Calculated properties

Hf3Si2 (space group P4/mbm), (100) surface, 10.5 Å film by r2SCAN => mean NN distance 2.607 angstrom, film thickness (nucleus to nucleus) 9.157 angstrom, minimum nearest-neighbour distance 2.407 angstrom
cubic Cs2SnHgBr6 (space group Fm-3m, cubic), In-on-Sn substitution, 1 in 4 by PBEsol (remark: doubtful: the k-mesh, or the interpolation on it, may be too coarse) => substitutional energy -0.32 eV
C11b Cr2Al, Nb-on-Al substitution, 1 in 9 by LAK => electronic DOS in a window of about ±0.4 eV centered on the Fermi energy 0.657 states/eV per atom
tetragonal TaWGeSi3 (space group P4mm, tetragonal), Nb-on-W substitution, 1 in 4 by rMS-RPBEl => electronic DOS in a window of about ±0.4 eV centered on the Fermi energy 0.250 states/eV per atom
LaSc3O6 (space group R3), Zr substituting for La, 1 in 4 by HSE06 => calculated widest band gap in the vicinity of the Fermi level 4.370 eV, calculated energy of the lowest unoccupied state relative to the highest occupied state 1.483 eV, total spin magnetic moment of the cell 1 Bohr magnetons, maximum local spin moment 0.496 Bohr magnetons
hexagonal BaRh6Ge4 (space group P-6m2, hexagonal), neutral B interstitial defect, 33-atom cell, from the pure elements by r2SCAN => E_form 0.80 eV
cubic Pb2TiNbO6 (space group Fm-3m, cubic) by r2SCAN => cell parameter a 7.997 angstrom
cubic Ba2CePtO6 (space group Fm-3m, cubic), K-on-Ba substitution, 1 in 6 by PBEsol => substitutional energy 3.47 eV
H2MoO3Cl2 (space group Pmn21), Ta substituting for Mo, 1 in 4 by PBEsol+SOC => total spin magnetic moment of the cell 1.002 Bohr magnetons, maximum local spin moment 0.517 Bohr magnetons, max. abs. orbital moment on a single atom 0.006 Bohr magnetons
HfTaNb2S8, N-on-S substitution (next to 2 Nb and 1 Ta) in a sheet, 1 in 24 by r2SCAN => cell parameter a 3.461 angstrom, b 11.94 angstrom, height difference Δz between the highest and lowest atoms 3.143 angstrom, avg. dopant–NN distance (3 neighbors) 2.013 angstrom, areal strain based on area per atom 0.167 %
Co2Ni7, (11-20)-cut slab, about 8 Å thick ({211} on the underlying cubic axes), with Al for the outermost Ni by HSE06 => calculated E_g 0.00 eV
LaPdP (space group P63/mmc), (11-20) surface, 4.2 Å film by HSE06 => VBM depth below vacuum 3.88 eV
triclinic ordered Hf3Te0.75S0.25 (space group P1, triclinic) by SevenNet-l3i5 (machine-learned potential) (remark: doubtful) => formation energy referenced to the I-4 phases of Hf3Te and Hf3S 0.540 meV atom⁻¹
(111) cubic RuRh3 surface (space group Pm-3m, cubic), 8.7 Å film by PBEsol => surface energy per unit area 2.53 J m⁻²
CrGe2F6 (space group P-1), sheet, 1 layer by HSE06 => VBM depth below vacuum 5.45 eV
(001) orthorhombic YInO3 surface (space group Pnma, orthorhombic), 10.9 Å film by r²SCAN+D3(BJ) => electron affinity (EA) 3.38 eV
Ga5AlP4Sb2 (space group Pmm2), N substituting for P (next to 4 Ga), 1 in 8 by r²SCAN+rVV10 => calculated energy of the lowest unoccupied state relative to the highest occupied state 0.000 eV
BaSiP2O8 (space group C2/m), Sn substituting for P, 1 in 8 by PBEsol+D3(BJ) (remark: doubtful: it includes the strain energy of another functional's geometry) => substitutional energy 7.00 eV
(010) monoclinic MgCd2Zn2S5 surface (space group Cm, monoclinic), 5.9 Å film by HSE06 => calculated minimum vertical band gap 3.287 eV
monoclinic CdHg3ZnTe5 (space group Cm, monoclinic), neutral Hg monovacancy (site 1 of 3), 30-atom cell, from the pure elements by SevenNet-0 (machine-learned potential) => E_form 0.92 eV
monoclinic Al3BNP3 (space group Cm, monoclinic) by PET-OMAD-S+D3(BJ) (machine-learned potential) => lowest Γ-point phonon frequency excluding acoustic modes (imaginary reported as negative) 97.36 cm-1
(11-20) rhombohedral AgCl surface (space group R3m, rhombohedral), 8.4 Å film by PET-MAD-S 1.6 (machine-learned potential) (remark: doubtful: the cells may differ in a second way, such as a distortion that only some of them made, so their differences needn't come from the stated change) => surface energy per unit area 0.10 J m⁻²
tetragonal ZrCo4P2 (space group P42/mnm, tetragonal), neutral Zr monovacancy, 28-atom cell by PBEsol+DMFT => largest screened d-shell local moment in the paramagnetic phase 0.241 Bohr magnetons, max. instantaneous d moment 1.427 Bohr magnetons
Pt9Sn2Bi (space group P4/mmm), neutral C interstitial, 24-atom cell by HSE06 => electronic DOS in a window of about ±0.4 eV centered on the Fermi energy 0.372 states/eV per atom